PBE+D3(BJ) gives ordered GaTe$_{0.5}$Se$_{0.5}$ [R3m] (+0.75% uniaxial strain along [1-100]) a mean ε$_{trans}$ of -0.189 %.
r2SCAN meta-GGA predicts that NbOsO$_{4}$ [Cmmm] (-1% uniaxial strain along [100]) has a mean ε$_{trans}$ of 0.372 %.
DFT (PBEsol) gives CoNiGe$_{4}$ [R$\bar{3}$m] (-0.5% uniaxial strain along [0001]) a mean ε$_{trans}$ of 0.160 %.
DFT (PBE) predicts that CdSn$_{3}$S$_{4}$ [R$\bar{3}$m] (-1.5% uniaxial strain along [0001]) has a mean ε$_{trans}$ of 0.492 %.